Simulation summary

Cu(111)–Ir(111) junction of two fcc metals, minimum-energy structure of 3 small models, bottom layer first, surface-cell ratio 13:12, strain ≤ 1.7%, close-packed rows misoriented by 16°, random exchange of about 25 at.% between the two interface planes | r2SCAN (remark: the mixing is imposed, and needn't be stable) | shortest Cu-Ir distance (between the lower Cu and the upper Ir) 2.41 Å